DFT results

compound & system & method & remark & reaction energy for dissociation at 0 K [eV] \\
\hline
gas-phase dissociation V(NtBu)I3⁺ → VI3 + NtBu⁺ (rearranged) & - & ωB97M-V//ωB97X-D3(BJ) & not checked against measurements; the double hybrid and the other functionals disagree & 0.83 \\
gas-phase dissociation ScH(iPr)2⁻ (rearranged) → ScH(iPr) + iPr⁻ & - & ωB97M-V//ωB97X-D3(BJ) & not checked against measurements & 3.32 \\
gas-phase dissociation La(SiMe3)Cl2⁺ → La(SiMe3)Cl⁺ (rearranged) + Cl & - & ωB97M-V//ωB97X-D3(BJ) & not checked against measurements & 3.71 \\
the gas-phase dissociation AsCl2(SMe)⁺ → AsCl2 + SMe⁺ (rearranged) & - & ωB97M-V//ωB97X-D3(BJ) & not checked against measurements & 1.17 \\
Mn(CF3)(CO)4⁺ → CO⁺ + Mn(CF3)(CO)3 (gas phase) & - & ωB97M-V//ωB97X-D3(BJ) & not checked against measurements; far from the other functionals; a ground state's spin is unsure & 7.30 \\
gas-phase dissociation AsCl2(OiPr)⁺ → AsCl2 + OiPr⁺ (rearranged) & - & ωB97M-V//ωB97X-D3(BJ) & not checked against measurements; the ion is at best metastable & -0.96 \\
gas-phase dissociation TeH(hmds)⁻ → Te(hmds) + H⁻ & hmds: bis(trimethylsilyl)amido & ωB97M-V//ωB97X-D3(BJ) & not checked against measurements & 2.78 \\
gas-phase dissociation SiCl3(hmds)⁻ → SiCl3⁻ + hmds & hmds: bis(trimethylsilyl)amido & ωB97M-V//ωB97X-D3(BJ) & not checked against measurements & 2.26 \\
gas-phase dissociation Y(NMe2)3⁻ → Y(NMe2)2⁻ + NMe2 & - & ωB97M-V//ωB97X-D3(BJ) & not checked against measurements & 3.15 \\
gas-phase NiPr2 elimination from GaCl2(NiPr2)⁻ yielding GaCl2⁻ & - & ωB97M-V//ωB97X-D3(BJ) & not checked against measurements & 1.18 \\
gas-phase dissociation MoO2(NMe2)2⁺ → MoO2(NMe2) + NMe2⁺ (rearranged) & - & ωB97M-V//ωB97X-D3(BJ) & not checked against measurements & 1.05 \\
the gas-phase dissociation Hf(iPr)(NMe2)3⁺ → Hf(NMe2)3⁺ + iPr & - & ωB97M-V//ωB97X-D3(BJ) & not checked against measurements & 1.40 \\
gas-phase dissociation YPhCl2⁻ (rearranged) → YCl2⁻ + Ph & - & ωB97M-V//ωB97X-D3(BJ) & not checked against measurements & 3.09 \\
the gas-phase dissociation Nb(O)HEt2⁻ (rearranged) → Nb(O)HEt⁻ (rearranged) + C2H5 & - & ωB97M-V//ωB97X-D3(BJ) & not checked against measurements & 2.58 \\
gas-phase CF3 elimination from Nb(CF3)Cl4⁻ yielding NbCl4⁻ & - & ωB97M-V//ωB97X-D3(BJ) & not checked against measurements & 2.19 \\
gas-phase dissociation Sb(SMe)3⁺ → Sb(SMe)2 + SMe⁺ (rearranged) & - & ωB97M-V//ωB97X-D3(BJ) & not checked against measurements & 2.26 \\
the gas-phase dissociation ZrH(vinyl)3⁺ (rearranged) → ZrH(vinyl)2⁺ + C2H3 & - & ωB97M-V//ωB97X-D3(BJ) & not checked against measurements & 3.75 \\
gas-phase dissociation ScCl2(OSiMe3)⁺ → ScCl(OSiMe3)⁺ (rearranged) + Cl & - & ωB97M-V//ωB97X-D3(BJ) & not checked against measurements & 1.98 \\
gas-phase dissociation SeH(NEt2)⁻ (in loosely held pieces) → Se(NEt2)⁻ + H & - & ωB97M-V//ωB97X-D3(BJ) & not checked against measurements & 1.76 \\
gas-phase dissociation Hf(NMe2)3(NSi2H6)⁻ → Hf(NMe2)3⁻ + NSi2H6 & - & ωB97M-V//ωB97X-D3(BJ) & not checked against measurements; the ion is at best metastable & 4.77 \\
gas-phase dissociation Ti(vinyl)(NMe2)3⁻ → Ti(NMe2)3⁻ + C2H3 & - & ωB97M-V//ωB97X-D3(BJ) & not checked against measurements; a ground state's spin is unsure & 3.67 \\
the gas-phase dissociation MnCp(C2Me2)(CO)⁻ → MnCp(C2Me2)⁻ + CO & C2Me2: 2-butyne & ωB97M-V//ωB97X-D3(BJ) & not checked against measurements; far from the other functionals; a ground state's spin is unsure; spin-contaminated & 0.84 \\
the gas-phase dissociation La(OH)(OiPr)2⁻ → La(OH)(OiPr) + OiPr⁻ & - & ωB97M-V//ωB97X-D3(BJ) & not checked against measurements & 3.37 \\
the gas-phase dissociation As(NH2)(NHtBu)2⁺ → As(NHtBu)2⁺ + NH2 & - & ωB97M-V//ωB97X-D3(BJ) & not checked against measurements & 1.16 \\